DFT results

Crystal  Symmetry  Case  Theory  Remark  Lattice thermal conductivity at 300 K (1e17 defects/cm³) [W/(m K)]  Lattice thermal conductivity at 300 K (1e18 defects/cm³) [W/(m K)]  Lattice thermal conductivity at 300 K (1e19 defects/cm³) [W/(m K)]  Lattice thermal conductivity at 300 K (1e20 defects/cm³) [W/(m K)]  Lattice thermal conductivity at 300 K (1e21 defects/cm³) [W/(m K)]
3C-SiC  F-43m  Co on Si's site, charge +1, no free-carrier scattering  PBEsol (partly with r2SCAN force constants) + T-matrix and Boltzmann transport  the same calculation in r2SCAN missed its lab check on dopants that give free carriers; the defect's scattering is probably a little low; may not be converged in the phonon mesh; from a small supercell, whose images affect the defect strongly  482  473  412  251  115